First-principles data

ZrRhPdAu (space group Pmmm), under uniaxial strain of -0.8% in the [010] direction; r2SCAN+SOC; density of states within about 0.2 eV of the Fermi level 0.180 states/eV per atom; mean Fermi velocity 3.738 10⁵ m/s; energy relative to the unstrained cell 0.556 meV/atom; uniaxial stress, positive in tension -1.440 GPa
WPdNi4 (space group F-43m); PBEsol; density of states within about 0.2 eV of the Fermi level 0.813 states/eV per atom; shear modulus (Hill average) 125.4 GPa; Young's modulus (Hill average) 325.3 GPa; elastic constant C11 414.4 GPa; elastic constant C12 194.0 GPa; elastic constant C44 136.6 GPa
B2 ZnMn (space group Pm-3m); SCAN+rVV10; density of states within about 0.2 eV of the Fermi level 0.516 states/eV per atom; mean Fermi velocity 5.933 10⁵ m/s; spin polarisation near the Fermi level -45.16 %; largest spin moment on one atom 3.802 μB [observed: Mn0.50Zn0.50 (alloy, β1, CsCl type, Pm-3m): ordered moment = 3.4 μB (for Mn, canted, total Mn moment, neutron diffraction)]
In4AlN4Sb (space group R3m); r2SCAN (remark: doubtful); density of states within about 0.2 eV of the Fermi level 0.163 states/eV per atom
In3AuBi4 (space group I-42m), lattice parameters set to In3AuSb4 values; HSE06; density of states within about 0.2 eV of the Fermi level 0.393 states/eV per atom
Ti2Mo2Ru (space group I4/mmm); rev-vdW-DF2; density of states within about 0.2 eV of the Fermi level 0.484 states/eV per atom
MoNb6In (space group Pm-3); SOGGA11 (remark: doubtful); density of states within about 0.2 eV of the Fermi level 0.772 states/eV per atom
Ba2MgIn3 (space group Cm), at p = 1 GPa; optB88-vdW; density of states within about 0.2 eV of the Fermi level 0.570 states/eV per atom